Simulation summary

- NbSn2S6 (space group No. 148), neutral Sn on the Nb site, periodic cell with 36 atoms: r²SCAN+D3(BJ) density of states within about 0.4 eV of the Fermi level 0.234 states/eV per atom
- YRu2Ga2B (space group No. 123): WC density of states within about 0.4 eV of the Fermi level 0.378 states/eV per atom
- TaMoS2Te2 (space group No. 6): OFR2 density of states within about 0.4 eV of the Fermi level 0.563 states/eV per atom
- Ta2CN (space group No. 164): SCAN density of states within about 0.4 eV of the Fermi level 0.418 states/eV per atom
- Sc3C2 (space group No. 167), Ti on the Sc site, site fraction 1/18: r²SCAN+SOC density of states within about 0.4 eV of the Fermi level 0.633 states/eV per atom
- BaAgAl3 (space group No. 107): WC density of states within about 0.4 eV of the Fermi level 0.459 states/eV per atom
- Pt4ZnCd2Al (space group Fmm2): HSE06 density of states within about 0.4 eV of the Fermi level 0.201 states/eV per atom, energy of mixing from Pt4Zn3Al and Pt4Cd3Al in the I4/mmm structure 47.87 meV/atom
- Cu3SbS4 (space group No. 31), Ge on the Cu site (site 2 of 2), site fraction 1/12: r2SCAN density of states within about 0.4 eV of the Fermi level 0.406 states/eV per atom
- paramelaconite (Cu4O3), In on the Cu site (4-fold site), site fraction 1/16: PBEsol (remark: doubtful: it relaxed to a cell whose proportions differ from the given one's by over 8%) density of states within about 0.4 eV of the Fermi level 0.372 states/eV per atom, spin polarisation near the Fermi level -3.82 %, net spin moment of the cell 2.502 μB, largest spin moment on one atom 0.344 μB
- VNi6Si (space group No. 123), neutral Ni on the Si site, periodic cell with 32 atoms: r2SCAN density of states within about 0.4 eV of the Fermi level 0.784 states/eV per atom, spin polarisation near the Fermi level -9.81 %, net spin moment of the cell 1.054 μB, largest spin moment on one atom 0.727 μB
- HfCrSi (space group No. 62): vdW-DF2 density of states within about 0.4 eV of the Fermi level 0.680 states/eV per atom
- Mn2Fe5Ni7 (space group P4/mmm): SOGGA11 density of states within about 0.4 eV of the Fermi level 1.203 states/eV per atom, spin polarisation near the Fermi level -2.00 %, largest spin moment on one atom 2.406 μB
- Ta2Nb2Pt5 (space group No. 71): rSCAN density of states within about 0.4 eV of the Fermi level 0.874 states/eV per atom
- Ba3Cu4P4 (space group No. 164), Sr on the Ba site (site 2 of 2), site fraction 1/9: AM05 density of states within about 0.4 eV of the Fermi level 0.431 states/eV per atom
- TiPd6In (space group P4/mmm): r²SCAN+rVV10 density of states within about 0.4 eV of the Fermi level 0.469 states/eV per atom
- Pd3S (space group Cmcm), Mo substituting for Pd (10-fold site), 1 in 24: HSE06 density of states within about 0.4 eV of the Fermi level 0.332 states/eV per atom
- Zr6GaSb2 (space group No. 189): optB86b-vdW density of states within about 0.4 eV of the Fermi level 0.514 states/eV per atom
- BaIr2Sn2 (space group No. 67), Ge on the Sn site (4-fold site), site fraction 1/12: r2SCAN density of states within about 0.4 eV of the Fermi level 0.549 states/eV per atom
- Sc5GeTe5 (space group No. 2), I on the Te site (site 3 of 3), site fraction 1/15: PBEsol density of states within about 0.4 eV of the Fermi level 0.341 states/eV per atom
- Sc2Ni5Cu5 (space group No. 47): optPBE-vdW density of states within about 0.4 eV of the Fermi level 0.715 states/eV per atom
- ScTiNi4Ga2 (space group No. 187): PBEsol density of states within about 0.4 eV of the Fermi level 0.692 states/eV per atom
- Mg9LaY2 (space group No. 166), Ba on the La site, site fraction 1/4: r2SCAN density of states within about 0.4 eV of the Fermi level 0.802 states/eV per atom
- Ti2SiMoC4 (space group No. 156), neutral Ti on the Mo site (site 2 of 2), periodic cell with 48 atoms: HSE12 density of states within about 0.4 eV of the Fermi level 0.232 states/eV per atom
- Ni2Ge (space group P63/mmc): r²SCAN+rVV10 density of states within about 0.4 eV of the Fermi level 0.540 states/eV per atom
- ScB2C (space group No. 51): HSE06 density of states within about 0.4 eV of the Fermi level 0.205 states/eV per atom
- Co3Ag2Cu2 (space group No. 160): SCAN+rVV10 density of states within about 0.4 eV of the Fermi level 0.606 states/eV per atom, spin polarisation near the Fermi level -55.91 %, largest spin moment on one atom 1.996 μB
- Ni7GaP2 (space group No. 139), neutral P-site vacancy, periodic cell with 50 atoms: r2SCAN density of states within about 0.4 eV of the Fermi level 0.550 states/eV per atom
- rock-salt ScSe (space group Fm-3m): LDA density of states within about 0.4 eV of the Fermi level 0.675 states/eV per atom
- NbSn4S6Se4 (space group P3m1): BEEF-vdW density of states within about 0.4 eV of the Fermi level 0.191 states/eV per atom
- IrRh2Zn (space group No. 119), neutral Rh-site vacancy (site 2 of 2), periodic cell with 32 atoms: optPBE-vdW density of states within about 0.4 eV of the Fermi level 0.931 states/eV per atom
- Ta2CrWN2 (space group No. 99): HSE06 density of states within about 0.4 eV of the Fermi level 0.238 states/eV per atom, energy of mixing from TaCrN and TaWN in the P4/nmm structure -24.50 meV/atom
- Hf3AlN (space group No. 63), Se on the N site, site fraction 1/6: GAM density of states within about 0.4 eV of the Fermi level 0.474 states/eV per atom